Computed values

Al2Ga6N5As3 [P1], neutral antisite Ga on the Al sublattice (Ga_Al) (next to 4 N), vs. pure elements, 32 atoms/cell; PBEsol (remark: doubtful: it relaxed to a cell whose proportions differ from the given one's by over 8%); formation energy 1.38 eV
NiAsO4 [I41md]; PET-OMat-S (machine-learned potential) (remark: doubtful: the cell is unstable against strain in DFT); elastic constant C44 93.75 GPa; Poisson's ratio (Hill average) 0.245; longitudinal speed of sound in a polycrystal 7.009 km/s; transverse speed of sound in a polycrystal 4.075 km/s; elastic Debye temperature 627.6 K
Ba-Au-Cu compound Ba2AuCu [Pmc21], neutral missing Ba atom (v_Ba) (next to 4 Au and 3 Cu), vs. pure elements, 32 atoms/cell; PBEsol; formation energy 1.86 eV
Li2ZrF6 [P-31m], (11-20) surface, 5.0 Å film; r2SCAN+D3(BJ)-ATM; ionization potential 9.11 eV
La-Pd-Pb compound La2Pd2Pb [P4/mbm], substitutional Ni on the Pd site (Ni_Pd), 1/12 substitution; HSE06; density of states within about 0.4 eV of the Fermi level 0.469 states/eV per atom
InGaO2 [R-3m], (10-10) surface, 4.3 Å film; r2SCAN; mean distance to the nearest neighbour 2.004 Å; distance between the film's outermost nuclei 4.367 Å; shortest distance between two atoms 1.867 Å
Ru-Pd-Ga compound RuPdGa2 [Fm-3m]; BEEF-vdW (remark: doubtful: it includes the strain energy of another functional's geometry); formation energy -0.40 eV/atom
Ni-Cu-In compound NiCuIn3 [P3m1], substitutional Ge on the In site (Ge_In) (next to 3 Cu, 6 In and 2 Ni), 1/18 substitution; r2SCAN; lattice constant a 4.465 Å; lattice constant c 5.247 Å; mean distance from the doped site to its 11 nearest neighbours 2.892 Å; change in volume per atom -0.706 %
Mo5S7SeTe2 [Cm], isolated sheet, thickness of 2 layers; r2SCAN+D3(BJ) (remark: doubtful); ionization potential 5.43 eV
ordered In0.6Ga0.4Sb [I-4m2], (1 0 0) surface plane, 9.0 Å thin film; r2SCAN+SOC (remark: doubtful: it includes the strain energy of another functional's geometry); surface energy 0.47 J/m2
ordered Ba0.5Ca1.5Ge [Pmc21], (1 1 0) surface plane, 13.0 Å thin film; PBEsol; electron affinity 2.15 eV
Ni-Au-Zn compound Ni6AuZn5 [P2/m], (0 0 1) surface plane, 12.5 Å thin film; HSE06 (remark: doubtful: the cells may differ in a second way, such as a distortion that only some of them made, so their differences needn't come from the stated change); work function 4.54 eV
Co-Cu-Al compound Co2CuAl2 [I4/mmm], (1 1 0) surface plane, 4.0 Å thin film; PBEsol (remark: doubtful); density of states within about 0.2 eV of the Fermi level 0.783 states/eV per atom
zinc oxide [F-43m], substitutional Cd on the Zn site (Cd_Zn), 1/16 substitution; HSE06; calculated widest gap near the Fermi level 2.261 eV; calculated gap between filled and empty levels 2.261 eV [measured: undoped ZnO (zinc blende, F-43m): band gap 3.27 eV]
Co-Ir-Ru compound CoIrRu16 [C2/m]; GFN1-xTB (tight binding); energy of mixing from IrRu8 and CoRu8 in the I4/mmm structure -3.568 meV/atom
zirconium tungsten oxide ZrWO4 [I41/amd]; PET-OMAD-S (machine-learned potential); elastic constant C44 108.9 GPa; Poisson's ratio (Hill average) 0.309; longitudinal speed of sound in a polycrystal 7.153 km/s; transverse speed of sound in a polycrystal 3.762 km/s; elastic Debye temperature 575.9 K
WSTe [F-43m], (0 0 1) surface plane, 15.2 Å thin film; HSE12s; calculated band gap 0.00 eV
Ni-Au-Cu compound Ni2AuCu [I-4m2], (1 0 0) surface plane, 3.7 Å thin film; PBEsol; surface energy 1.91 J/m2
Sc6Te3SeS2 [C2/m], (0 1 0) surface plane, 11.6 Å thin film; r2SCAN+SOC; density of states within about 0.2 eV of the Fermi level 0.545 states/eV per atom
Zr-Pt-Pd-Zn compound Zr3PtPd2Zn3 [P-62m]; PET-OMat-S (machine-learned potential); elastic constant C44 48.20 GPa; Poisson's ratio (Hill average) 0.358; longitudinal speed of sound in a polycrystal 4.438 km/s; transverse speed of sound in a polycrystal 2.089 km/s; elastic Debye temperature 268.8 K
calcium nickel silicide CaNiSi3 [I4mm], neutral missing Ca atom (v_Ca), vs. pure elements, 25 atoms/cell; MS-B86bl (remark: doubtful: it includes the strain energy of another functional's geometry); formation energy 2.93 eV
chalcopyrite silver gallium telluride; r2SCAN; lattice constant a 6.356 Å; lattice constant c 12.14 Å [measured: a = 6.301, c = 11.96 Å (chalcopyrite, 298 K)]
niobium vanadium carbide NbVC [C2/m], (0 1 0) surface plane, 6.0 Å thin film; HSE06; calculated band gap 0.00 eV
Co-Ni compound Co2Ni3 [R-3m], (0001) surface plane, 10.0 Å thin film; PBEsol; density of states within about 0.2 eV of the Fermi level 1.201 states/eV per atom; spin polarisation near the Fermi level -73.49 %; largest spin moment on one atom 1.750 μB
Cr-Ir-Co compound CrIrCo2 [Cmcm]; PBEsol; density of states within about 0.2 eV of the Fermi level 0.994 states/eV per atom; spin polarisation near the Fermi level 5.42 %; shear modulus (Hill average) 157.3 GPa; Young's modulus (Hill average) 400.8 GPa; largest spin moment on one atom 0.426 μB; Poisson's ratio (Hill average) 0.274
La-Ru-Pd compound La2RuPd [Fm-3m], (1 1 0) surface plane, 5.0 Å thin film; optB88-vdW; density of states within about 0.2 eV of the Fermi level 0.745 states/eV per atom
α-TeO2 [P41212], (100) surface, 12.1 Å film; LDA (remark: doubtful: it includes the strain energy of another functional's geometry); surface energy 0.64 J/m2
TlRuTeO6 [P312], (11-20) surface plane, 7.9 Å thin film; r2SCAN; density of states within about 0.2 eV of the Fermi level 0.144 states/eV per atom; spin polarisation near the Fermi level -87.77 %; largest spin moment on one atom 1.733 μB
Ag-Cu compound Ag5Cu [Cm], (0 1 0) surface plane, 7.1 Å thin film; HSE06; work function 4.07 eV
ZnLaPS [R-3m], (11-20) surface plane, 8.6 Å thin film; PBEsol; calculated smallest direct gap 1.530 eV
Pd-Cu-Sn compound Pd2CuSn4 [R-3m]; HSE06 (remark: doubtful: it includes the strain energy of another functional's geometry); formation energy -0.37 eV/atom
cesium aluminum telluride CsAlTe2 [C2], substitutional I on the Te site (I_Te) (4-fold site), 1/16 substitution; HSE06; calculated gap between filled and empty levels 1.354 eV; net spin moment of the cell 1 μB; largest spin moment on one atom 0.304 μB